First-principles data

formula; symmetry; functional; surface energy per unit area [J m⁻²]
antiperovskite ZnCo3N(310) slab; -; r2SCAN; 1.91
Cu4Y3Si4(001) slab; Immm; r2SCAN; 1.67
Al2GeTe(102) slab; I-42d; r²SCAN+rVV10; 0.83
AuMgLaP2(11-20) slab; P3m1; r2SCAN; 0.92
PtTi6Sb(111) slab; Pm-3; r2SCAN; 1.89
GaInZn4O7(11-20) slab; P6_3/mmc; r2SCAN; 1.18
AgCaGe(21-31) slab; P-62m; r2SCAN; 0.89
Mo15Y16O48Te(112) slab; P-1; r²SCAN+U; 1.40